Computed values

zinc-blende Si<sub>0.5</sub>Ge<sub>0.5</sub> (space group F-43m) by DFT-PBE -> calculated smallest direct gap 1.369 eV
PbTiO<sub>3</sub> (space group Pm-3m), on the lattice of PbHfO3 by DFT (LDA) -> calculated smallest direct gap 1.678 eV
ZnS (space group P6<sub>3</sub>/mmc) by DFT-PBE -> calculated smallest direct gap 1.468 eV [observed: ZnS (β, F-43m): band gap 3.6 eV (0 K)]
PbMg<sub>5</sub>S<sub>3</sub>Se<sub>3</sub> (space group Cm) by WC -> calculated smallest direct gap 2.458 eV